Relaxed structures from a DFT study of interstitial H at the threading edge (a-type) dislocation in AlN (P63mc)

They can include metastable forms and reference structures, such as a clean host or a free molecule. Learned potentials proposed many of the starting structures, and made any amorphous part.

The defect in the dipole's cell (Al340HN340, charge -1), relaxed in r2SCAN:
681
Lattice="26.4386 0 -0.0002 1.6211 26.9622 -0.0001 0 0 9.9566" pbc="T T T"
N 9 9.065 1.824
N 22.239 16.206 1.825
N 23.659 18.897 1.821
N 22.15 0.13 1.9
N 18.881 0.185 1.902
N 25.455 0.238 1.899
N 2.344 0.417 1.897
N 15.547 0.396 1.898
N 5.661 0.597 1.899
N 12.228 0.6 1.899
N 8.946 0.684 1.901
N 20.542 2.815 1.897
N 23.772 2.815 1.897
N 0.606 2.92 1.898
N 17.298 2.912 1.899
N 3.923 3.093 1.899
N 13.989 3.105 1.9
N 7.282 3.308 1.902
N 10.632 3.323 1.903
N 18.993 5.527 1.895
N 22.168 5.475 1.893
N 25.351 5.506 1.895
N 2.138 5.627 1.899
N 15.788 5.659 1.901
N 5.432 5.844 1.907
N 12.5 5.888 1.909
N 8.983 6.255 1.935
N 20.659 8.195 1.885
N 23.72 8.173 1.885
N 17.623 8.309 1.886
N 26.776 8.252 1.885
N 3.345 8.435 1.883
N 14.643 8.5 1.883
N 6.23 8.725 1.861
N 11.778 8.781 1.859
N 22.205 10.882 1.875
N 25.193 10.913 1.875
N 19.229 10.982 1.877
N 1.706 11.085 1.879
N 16.3 11.187 1.881
N 4.61 11.343 1.875
N 13.396 11.408 1.874
N 7.501 11.61 1.861
N 10.497 11.632 1.86
N 20.744 13.632 1.865
N 23.698 13.568 1.861
N 26.626 13.73 1.872
N 17.85 13.886 1.879
N 3.086 13.993 1.878
N 14.927 14.076 1.876
N 6.008 14.22 1.874
N 9 14.308 1.872
N 11.996 14.255 1.873
N 25.136 16.341 1.857
N 1.566 16.649 1.877
N 19.404 16.592 1.881
N 16.458 16.756 1.873
N 4.5 16.86 1.878
N 13.505 16.911 1.877
N 7.49 16.974 1.878
N 10.506 16.99 1.878
N 21.099 19.317 1.93
N 26.41 19.291 1.867
N 18.071 19.425 1.865
N 2.909 19.496 1.878
N 5.925 19.623 1.882
N 15.078 19.565 1.88
N 8.981 19.678 1.883
N 12.041 19.658 1.882
N 24.129 21.76 1.906
N 19.867 22.009 1.871
N 27.424 22.036 1.895
N 4.192 22.208 1.891
N 16.777 22.181 1.884
N 7.367 22.314 1.89
N 10.521 22.343 1.889
N 13.656 22.296 1.888
N 22.109 24.376 1.907
N 25.5 24.503 1.901
N 2.406 24.713 1.896
N 18.704 24.655 1.892
N 5.692 24.882 1.895
N 15.397 24.868 1.894
N 8.937 24.98 1.895
N 12.159 24.977 1.895
H 20.499 21.235 2.109
Al 22.238 17.926 2.435
Al 19.534 18.439 2.449
Al 18.265 21.191 2.447
Al 20.32 23.72 2.448
Al 22.153 1.943 2.474
Al 18.906 1.998 2.475
Al 25.426 2.036 2.476
Al 2.296 2.206 2.478
Al 15.606 2.19 2.476
Al 5.632 2.396 2.478
Al 12.277 2.401 2.478
Al 8.958 2.495 2.478
Al 20.569 4.616 2.478
Al 23.763 4.615 2.478
Al 0.548 4.712 2.48
Al 17.365 4.712 2.479
Al 3.822 4.878 2.483
Al 14.103 4.895 2.482
Al 7.174 5.091 2.506
Al 10.739 5.116 2.499
Al 19.104 7.326 2.482
Al 22.183 7.272 2.481
Al 25.272 7.302 2.482
Al 1.907 7.418 2.486
Al 16.059 7.456 2.485
Al 4.916 7.609 2.488
Al 13.079 7.653 2.487
Al 7.758 7.918 2.492
Al 10.27 7.958 2.499
Al 20.69 9.989 2.479
Al 23.707 9.965 2.479
Al 26.716 10.045 2.481
Al 17.705 10.11 2.481
Al 3.24 10.232 2.482
Al 14.771 10.306 2.48
Al 6.144 10.503 2.478
Al 11.873 10.554 2.478
Al 9.005 10.763 2.476
Al 22.205 12.664 2.473
Al 25.198 12.695 2.475
Al 19.234 12.775 2.476
Al 1.706 12.877 2.479
Al 16.329 12.996 2.476
Al 4.612 13.133 2.479
Al 13.411 13.198 2.477
Al 7.524 13.361 2.481
Al 10.488 13.382 2.481
Al 23.712 15.33 2.465
Al 20.731 15.409 2.467
Al 26.644 15.512 2.475
Al 17.877 15.703 2.47
Al 3.092 15.788 2.478
Al 14.943 15.872 2.474
Al 6.022 15.994 2.481
Al 11.99 16.03 2.479
Al 9.002 16.077 2.481
Al 25.121 18.104 2.462
Al 1.499 18.446 2.474
Al 16.543 18.549 2.465
Al 4.449 18.645 2.478
Al 13.541 18.696 2.475
Al 7.466 18.755 2.479
Al 10.508 18.771 2.478
Al 22.824 20.417 2.45
Al 25.897 21.026 2.459
Al 2.643 21.266 2.47
Al 5.808 21.404 2.474
Al 12.079 21.443 2.475
Al 15.189 21.35 2.467
Al 8.953 21.463 2.476
Al 23.857 23.561 2.462
Al 27.23 23.81 2.469
Al 4.089 23.989 2.472
Al 16.993 23.951 2.463
Al 7.335 24.101 2.474
Al 10.546 24.133 2.474
Al 13.752 24.081 2.472
Al 22.129 26.226 2.467
Al 25.445 26.307 2.472
Al 18.787 26.445 2.462
Al 2.339 26.498 2.475
Al 5.657 26.672 2.475
Al 15.467 26.656 2.473
Al 8.939 26.777 2.475
Al 12.192 26.774 2.474
N 7.725 7.835 4.346
N 10.298 7.858 4.348
N 9.008 10.732 4.333
N 23.728 15.295 4.341
N 20.712 15.365 4.347
N 22.242 17.854 4.3
N 25.111 18.094 4.329
N 18.903 2.026 4.387
N 22.155 1.967 4.387
N 25.429 2.063 4.386
N 2.3 2.236 4.387
N 15.603 2.223 4.387
N 5.638 2.424 4.392
N 12.273 2.428 4.393
N 8.959 2.518 4.393
N 20.57 4.629 4.383
N 23.765 4.63 4.383
N 0.547 4.73 4.384
N 17.367 4.728 4.385
N 3.82 4.901 4.388
N 14.106 4.916 4.389
N 7.196 5.128 4.396
N 10.728 5.145 4.397
N 19.109 7.321 4.374
N 22.184 7.271 4.374
N 25.27 7.302 4.374
N 1.896 7.411 4.372
N 16.074 7.443 4.373
N 4.887 7.587 4.367
N 13.111 7.625 4.367
N 20.687 9.974 4.368
N 23.71 9.953 4.367
N 26.725 10.03 4.368
N 17.697 10.088 4.369
N 3.248 10.212 4.369
N 14.766 10.281 4.369
N 6.15 10.475 4.359
N 11.869 10.522 4.357
N 22.204 12.642 4.359
N 19.217 12.745 4.362
N 25.214 12.672 4.36
N 1.724 12.857 4.366
N 16.313 12.968 4.368
N 4.629 13.111 4.366
N 13.397 13.173 4.365
N 7.534 13.34 4.356
N 10.482 13.36 4.356
N 26.658 15.494 4.358
N 17.856 15.667 4.361
N 3.107 15.766 4.367
N 14.928 15.851 4.366
N 6.032 15.978 4.365
N 11.98 16.014 4.365
N 9.003 16.065 4.364
N 1.495 18.426 4.365
N 19.498 18.375 4.352
N 16.537 18.536 4.363
N 4.449 18.635 4.371
N 7.466 18.75 4.372
N 13.535 18.686 4.37
N 10.505 18.765 4.371
N 22.726 20.533 4.358
N 25.871 21.037 4.382
N 18.333 21.19 4.352
N 2.633 21.272 4.383
N 5.805 21.411 4.38
N 12.083 21.447 4.377
N 15.205 21.35 4.372
N 8.953 21.469 4.379
N 23.845 23.601 4.39
N 20.338 23.749 4.369
N 27.226 23.837 4.386
N 4.088 24.012 4.384
N 17.004 23.971 4.382
N 7.337 24.119 4.383
N 10.548 24.147 4.383
N 13.756 24.096 4.382
N 22.125 26.258 4.392
N 25.446 26.34 4.389
N 2.342 26.53 4.387
N 18.786 26.492 4.379
N 5.661 26.7 4.387
N 15.466 26.683 4.387
N 8.942 26.799 4.387
N 12.191 26.795 4.387
Al 5.422 5.853 4.944
Al 12.517 5.895 4.941
Al 8.993 6.313 4.865
Al 9.003 9.007 4.946
Al 23.59 18.904 4.933
Al 24.083 21.765 4.944
Al 18.878 0.216 4.962
Al 22.151 0.155 4.962
Al 25.455 0.264 4.963
Al 2.344 0.445 4.965
Al 15.546 0.427 4.965
Al 5.663 0.62 4.964
Al 12.23 0.619 4.963
Al 8.949 0.7 4.963
Al 20.543 2.833 4.964
Al 23.774 2.835 4.963
Al 0.606 2.944 4.963
Al 17.297 2.934 4.962
Al 3.922 3.119 4.962
Al 13.991 3.129 4.962
Al 7.284 3.335 4.956
Al 10.634 3.345 4.956
Al 18.998 5.536 4.963
Al 22.169 5.485 4.964
Al 25.349 5.519 4.963
Al 2.129 5.64 4.96
Al 15.8 5.668 4.958
Al 20.66 8.193 4.967
Al 23.719 8.173 4.967
Al 26.774 8.249 4.968
Al 17.627 8.301 4.967
Al 3.339 8.424 4.968
Al 14.652 8.484 4.967
Al 6.234 8.693 4.96
Al 11.775 8.743 4.96
Al 22.203 10.874 4.968
Al 25.198 10.904 4.969
Al 19.222 10.969 4.967
Al 1.715 11.072 4.969
Al 16.293 11.169 4.966
Al 4.623 11.323 4.967
Al 13.388 11.386 4.966
Al 7.515 11.582 4.965
Al 10.489 11.604 4.965
Al 20.733 13.615 4.965
Al 23.703 13.554 4.966
Al 26.634 13.72 4.966
Al 17.838 13.866 4.961
Al 3.1 13.974 4.967
Al 14.918 14.058 4.966
Al 6.022 14.201 4.968
Al 11.987 14.237 4.968
Al 9.003 14.293 4.967
Al 22.237 16.179 4.964
Al 25.127 16.34 4.96
Al 1.57 16.631 4.966
Al 19.395 16.554 4.954
Al 16.458 16.739 4.966
Al 4.505 16.844 4.97
Al 13.502 16.896 4.968
Al 7.493 16.964 4.969
Al 10.505 16.98 4.969
Al 21.098 19.123 4.982
Al 26.37 19.269 4.969
Al 18.096 19.394 4.975
Al 2.888 19.482 4.972
Al 5.918 19.618 4.971
Al 15.09 19.551 4.968
Al 8.981 19.675 4.97
Al 12.046 19.651 4.969
Al 27.396 22.041 4.961
Al 4.18 22.217 4.967
Al 16.806 22.174 4.97
Al 7.366 22.321 4.968
Al 10.527 22.348 4.967
Al 13.675 22.295 4.967
Al 22.119 24.418 4.968
Al 25.492 24.526 4.962
Al 2.398 24.734 4.965
Al 18.694 24.716 4.979
Al 5.691 24.901 4.966
Al 15.406 24.882 4.967
Al 8.94 24.994 4.965
Al 12.165 24.988 4.965
Al 19.79 22.117 5.067
N 6.23 8.725 6.839
N 11.778 8.781 6.837
N 9 9.065 6.803
N 7.501 11.61 6.84
N 10.496 11.632 6.839
N 20.744 13.631 6.843
N 23.699 13.569 6.842
N 26.624 13.733 6.85
N 22.241 16.208 6.821
N 25.131 16.351 6.832
N 19.394 16.577 6.844
N 23.641 18.916 6.778
N 21.062 19.236 6.837
N 26.404 19.293 6.85
N 18.067 19.415 6.844
N 24.13 21.777 6.847
N 19.883 22.017 6.83
N 16.791 22.17 6.85
N 22.15 0.132 6.879
N 18.88 0.192 6.88
N 25.455 0.239 6.877
N 2.344 0.417 6.875
N 15.546 0.403 6.877
N 5.662 0.597 6.877
N 12.228 0.6 6.877
N 8.947 0.683 6.878
N 20.543 2.818 6.875
N 23.772 2.816 6.875
N 0.606 2.92 6.876
N 17.297 2.914 6.878
N 3.923 3.093 6.877
N 13.988 3.107 6.879
N 7.283 3.308 6.88
N 10.632 3.323 6.881
N 18.993 5.528 6.874
N 22.168 5.475 6.871
N 25.352 5.506 6.873
N 2.138 5.628 6.878
N 15.788 5.66 6.879
N 5.432 5.844 6.885
N 12.499 5.889 6.887
N 8.983 6.255 6.913
N 20.659 8.195 6.863
N 23.72 8.174 6.863
N 17.623 8.309 6.864
N 26.776 8.252 6.864
N 3.345 8.435 6.861
N 14.643 8.5 6.861
N 22.205 10.882 6.853
N 25.193 10.914 6.855
N 19.229 10.982 6.856
N 1.706 11.086 6.857
N 16.3 11.186 6.859
N 4.61 11.344 6.854
N 13.396 11.408 6.852
N 17.847 13.882 6.855
N 3.085 13.994 6.856
N 14.926 14.076 6.855
N 6.007 14.22 6.852
N 9 14.308 6.85
N 11.995 14.255 6.851
N 1.565 16.65 6.855
N 16.456 16.755 6.853
N 4.499 16.86 6.856
N 13.504 16.911 6.855
N 7.489 16.974 6.856
N 10.505 16.99 6.856
N 2.905 19.495 6.857
N 5.924 19.623 6.86
N 15.077 19.564 6.856
N 8.981 19.678 6.861
N 12.041 19.657 6.86
N 27.42 22.036 6.862
N 4.191 22.208 6.866
N 7.368 22.313 6.867
N 10.522 22.343 6.866
N 13.663 22.293 6.863
N 22.116 24.384 6.89
N 25.501 24.505 6.879
N 2.406 24.713 6.873
N 18.696 24.684 6.881
N 5.692 24.881 6.872
N 15.399 24.866 6.871
N 8.937 24.98 6.873
N 12.16 24.976 6.872
Al 22.231 17.937 7.443
Al 25.101 18.117 7.446
Al 25.895 21.034 7.44
Al 18.333 21.19 7.445
Al 2.641 21.267 7.445
Al 23.86 23.562 7.449
Al 27.231 23.809 7.447
Al 16.999 23.941 7.446
Al 4.089 23.989 7.45
Al 13.754 24.079 7.45
Al 22.152 1.944 7.454
Al 18.906 2.001 7.454
Al 25.426 2.037 7.455
Al 2.297 2.206 7.456
Al 15.605 2.193 7.457
Al 5.632 2.395 7.456
Al 12.277 2.401 7.456
Al 8.958 2.494 7.456
Al 20.569 4.617 7.457
Al 23.763 4.615 7.457
Al 0.549 4.712 7.459
Al 17.365 4.714 7.458
Al 3.822 4.878 7.462
Al 14.102 4.896 7.461
Al 7.174 5.091 7.484
Al 10.739 5.116 7.478
Al 19.105 7.327 7.46
Al 22.183 7.272 7.459
Al 25.272 7.303 7.46
Al 1.907 7.418 7.464
Al 16.059 7.456 7.463
Al 4.915 7.609 7.467
Al 13.079 7.653 7.465
Al 7.758 7.918 7.47
Al 10.27 7.958 7.477
Al 20.69 9.99 7.458
Al 23.707 9.966 7.458
Al 26.716 10.046 7.46
Al 17.705 10.11 7.459
Al 3.24 10.232 7.46
Al 14.771 10.305 7.458
Al 6.144 10.503 7.456
Al 11.873 10.554 7.456
Al 9.005 10.763 7.455
Al 22.205 12.665 7.453
Al 25.199 12.696 7.455
Al 19.234 12.775 7.455
Al 1.704 12.879 7.457
Al 16.328 12.994 7.455
Al 4.612 13.134 7.457
Al 13.411 13.197 7.456
Al 7.524 13.361 7.459
Al 10.488 13.382 7.459
Al 23.714 15.333 7.451
Al 20.725 15.409 7.45
Al 26.639 15.517 7.452
Al 17.872 15.697 7.454
Al 3.09 15.789 7.457
Al 14.941 15.872 7.455
Al 6.021 15.994 7.459
Al 11.989 16.03 7.458
Al 9.002 16.078 7.459
Al 1.494 18.446 7.456
Al 19.51 18.414 7.468
Al 4.447 18.645 7.457
Al 16.54 18.552 7.457
Al 13.54 18.697 7.455
Al 7.466 18.755 7.457
Al 10.508 18.771 7.456
Al 22.837 20.46 7.457
Al 15.202 21.35 7.45
Al 5.808 21.404 7.451
Al 12.083 21.443 7.452
Al 8.954 21.463 7.453
Al 20.324 23.671 7.466
Al 7.336 24.101 7.452
Al 10.547 24.132 7.452
Al 22.125 26.225 7.452
Al 25.445 26.309 7.45
Al 2.339 26.498 7.452
Al 18.788 26.453 7.461
Al 5.657 26.671 7.452
Al 15.469 26.654 7.452
Al 8.939 26.777 7.453
Al 12.192 26.773 7.452
N 4.887 7.587 9.345
N 13.111 7.623 9.345
N 7.725 7.835 9.325
N 10.298 7.858 9.326
N 20.687 9.975 9.346
N 23.709 9.955 9.346
N 26.722 10.033 9.347
N 17.698 10.087 9.348
N 3.248 10.212 9.347
N 14.765 10.279 9.348
N 6.15 10.475 9.337
N 11.869 10.522 9.336
N 9.007 10.732 9.311
N 22.203 12.646 9.337
N 19.217 12.745 9.341
N 25.207 12.681 9.339
N 1.723 12.856 9.344
N 16.31 12.962 9.346
N 4.629 13.11 9.344
N 13.396 13.172 9.343
N 7.534 13.34 9.334
N 10.481 13.36 9.334
N 23.708 15.32 9.323
N 20.704 15.37 9.326
N 26.656 15.492 9.336
N 17.847 15.651 9.345
N 3.106 15.766 9.346
N 14.923 15.848 9.345
N 6.032 15.978 9.344
N 11.978 16.013 9.343
N 9.002 16.064 9.343
N 22.159 17.946 9.302
N 25.107 18.085 9.312
N 19.443 18.323 9.34
N 1.497 18.425 9.344
N 16.51 18.534 9.348
N 4.45 18.634 9.349
N 7.465 18.749 9.35
N 13.524 18.686 9.349
N 10.501 18.765 9.349
N 23.004 20.529 9.298
N 18.2 21.206 9.325
N 18.903 2.018 9.367
N 22.154 1.963 9.366
N 25.43 2.065 9.364
N 2.3 2.238 9.365
N 15.605 2.215 9.368
N 5.638 2.425 9.37
N 12.272 2.429 9.371
N 8.959 2.519 9.371
N 20.57 4.627 9.362
N 23.764 4.629 9.361
N 0.547 4.731 9.362
N 17.367 4.725 9.364
N 3.82 4.902 9.367
N 14.108 4.913 9.368
N 7.196 5.129 9.374
N 10.728 5.145 9.375
N 19.11 7.32 9.353
N 22.184 7.271 9.353
N 25.269 7.302 9.352
N 1.896 7.412 9.351
N 16.074 7.442 9.351
N 25.95 21.057 9.362
N 2.655 21.275 9.359
N 5.81 21.412 9.358
N 12.07 21.448 9.355
N 15.166 21.357 9.354
N 8.95 21.469 9.356
N 23.873 23.601 9.377
N 20.336 23.684 9.376
N 27.239 23.844 9.365
N 4.093 24.014 9.363
N 16.985 23.978 9.362
N 7.337 24.12 9.362
N 10.545 24.149 9.361
N 13.748 24.1 9.361
N 22.124 26.245 9.374
N 25.451 26.344 9.367
N 2.345 26.534 9.364
N 18.789 26.466 9.373
N 5.662 26.702 9.366
N 15.462 26.687 9.365
N 8.942 26.801 9.366
N 12.189 26.797 9.365
Al 8.993 6.313 9.843
Al 22.149 0.147 9.937
Al 18.876 0.201 9.939
Al 25.457 0.266 9.941
Al 2.345 0.447 9.943
Al 15.551 0.412 9.941
Al 5.664 0.621 9.942
Al 12.23 0.62 9.941
Al 8.948 0.702 9.941
Al 20.542 2.829 9.942
Al 23.773 2.834 9.941
Al 0.606 2.945 9.942
Al 17.298 2.929 9.941
Al 3.923 3.121 9.941
Al 13.992 3.125 9.939
Al 7.284 3.336 9.934
Al 10.634 3.345 9.934
Al 18.998 5.534 9.941
Al 22.168 5.484 9.942
Al 25.348 5.519 9.942
Al 2.129 5.641 9.938
Al 15.801 5.667 9.937
Al 5.422 5.854 9.923
Al 12.518 5.894 9.92
Al 20.66 8.193 9.945
Al 23.719 8.174 9.945
Al 17.627 8.3 9.945
Al 26.773 8.251 9.946
Al 3.339 8.424 9.947
Al 14.652 8.483 9.945
Al 6.234 8.694 9.938
Al 11.775 8.743 9.938
Al 9.003 9.007 9.925
Al 22.202 10.877 9.945
Al 25.195 10.91 9.946
Al 19.222 10.97 9.945
Al 1.714 11.072 9.947
Al 16.293 11.166 9.944
Al 4.622 11.323 9.945
Al 13.388 11.385 9.944
Al 7.515 11.582 9.943
Al 10.489 11.604 9.943
Al 20.734 13.623 9.943
Al 23.694 13.571 9.943
Al 26.634 13.72 9.945
Al 17.836 13.861 9.941
Al 3.099 13.974 9.945
Al 14.918 14.057 9.943
Al 6.022 14.2 9.946
Al 11.986 14.237 9.946
Al 9.002 14.293 9.945
Al 22.211 16.241 9.921
Al 25.126 16.34 9.94
Al 1.567 16.631 9.943
Al 19.384 16.562 9.933
Al 16.457 16.741 9.939
Al 4.504 16.844 9.948
Al 13.5 16.897 9.946
Al 7.492 16.964 9.948
Al 10.504 16.98 9.947
Al 23.577 18.907 9.916
Al 26.369 19.273 9.939
Al 18.089 19.415 9.922
Al 21.004 19.435 9.885
Al 2.89 19.483 9.948
Al 5.918 19.618 9.949
Al 15.078 19.558 9.943
Al 8.979 19.676 9.948
Al 12.04 19.653 9.946
Al 19.976 21.778 9.851
Al 24.182 21.763 9.929
Al 27.434 22.05 9.945
Al 4.19 22.219 9.946
Al 16.776 22.183 9.934
Al 7.366 22.322 9.946
Al 10.521 22.349 9.945
Al 13.656 22.299 9.944
Al 22.102 24.383 9.929
Al 25.5 24.532 9.938
Al 18.723 24.642 9.931
Al 2.404 24.741 9.943
Al 5.693 24.903 9.944
Al 15.403 24.885 9.94
Al 8.939 24.996 9.944
Al 12.161 24.991 9.943
